Simulation summary

gaseous ZnMe(StBu), name: (tert-butanethiolato)(methyl)zinc by ωB97M-V//ωB97X-D3(BJ) -> Zn 4s character of the excess-electron orbital in the relaxed anion 40 %, C 2p character of the excess-electron orbital in the relaxed anion 10 %, S 3p character of the excess-electron orbital in the relaxed anion 6 %, C 2s character of the excess-electron orbital in the relaxed anion 5 %, portion of the geometry-optimised anion's extra-electron orbital falling outside the shells occupied in the free atoms 34 %, r.m.s. radius of the attached electron's orbital in the geometry-optimised anion 2.5 Å
gaseous Zn(allyl)Me, name: (allyl)(methyl)zinc by ωB97M-V//ωB97X-D3(BJ) (remark: the ion is at best metastable) -> Zn 4s character of the excess-electron orbital in the relaxed anion 33 %, C 2p character of the excess-electron orbital in the relaxed anion 17 %, C 2s character of the excess-electron orbital in the relaxed anion 6 %, portion of the geometry-optimised anion's extra-electron orbital falling outside the shells occupied in the free atoms 42 %, r.m.s. radius of the attached electron's orbital in the geometry-optimised anion 2.9 Å
gaseous ZnH(NEtMe), name: (ethylmethylamido)hydridozinc by ωB97M-V//ωB97X-D3(BJ) (remark: the ion is at best metastable) -> Zn 4s character of the excess-electron orbital in the relaxed anion 34 %, H 1s character of the excess-electron orbital in the relaxed anion 17 %, portion of the geometry-optimised anion's extra-electron orbital falling outside the shells occupied in the free atoms 40 %, r.m.s. radius of the attached electron's orbital in the geometry-optimised anion 2.4 Å
gaseous ZnCl(OEt), name: chloro(ethoxo)zinc by ωB97M-V//ωB97X-D3(BJ) -> Zn 4s character of the excess-electron orbital in the relaxed anion 57 %, Cl 3p character of the excess-electron orbital in the relaxed anion 11 %, O 2p character of the excess-electron orbital in the relaxed anion 7 %, portion of the geometry-optimised anion's extra-electron orbital falling outside the shells occupied in the free atoms 20 %, r.m.s. radius of the attached electron's orbital in the geometry-optimised anion 2.0 Å
gaseous ZnI, name: zinc monoiodide by ωB97M-V//ωB97X-D3(BJ) -> Zn 4s character of the excess-electron orbital in the relaxed anion 50 %, I 5p character of the excess-electron orbital in the relaxed anion 44 %, portion of the geometry-optimised anion's extra-electron orbital falling outside the shells occupied in the free atoms 5 %, r.m.s. radius of the attached electron's orbital in the geometry-optimised anion 2.5 Å
gaseous ZnH(SMe), name: hydrido(methanethiolato)zinc by ωB97M-V//ωB97X-D3(BJ) -> Zn 4s character of the excess-electron orbital in the relaxed anion 36 %, H 1s character of the excess-electron orbital in the relaxed anion 17 %, S 3p character of the excess-electron orbital in the relaxed anion 11 %, portion of the geometry-optimised anion's extra-electron orbital falling outside the shells occupied in the free atoms 34 %, r.m.s. radius of the attached electron's orbital in the geometry-optimised anion 2.3 Å
gaseous ZnCl(NEt2), name: chloro(diethylamido)zinc by ωB97M-V//ωB97X-D3(BJ) -> Zn 4s character of the excess-electron orbital in the relaxed anion 52 %, Cl 3p character of the excess-electron orbital in the relaxed anion 9 %, N 2p character of the excess-electron orbital in the relaxed anion 9 %, portion of the geometry-optimised anion's extra-electron orbital falling outside the shells occupied in the free atoms 22 %, r.m.s. radius of the attached electron's orbital in the geometry-optimised anion 2.1 Å
gaseous ZnCl(NSi2H6), name: chloro(disilylamido)zinc by ωB97M-V//ωB97X-D3(BJ) -> Zn 4s character of the excess-electron orbital in the relaxed anion 56 %, Cl 3p character of the excess-electron orbital in the relaxed anion 10 %, N 2p character of the excess-electron orbital in the relaxed anion 7 %, portion of the geometry-optimised anion's extra-electron orbital falling outside the shells occupied in the free atoms 18 %, r.m.s. radius of the attached electron's orbital in the geometry-optimised anion 2.0 Å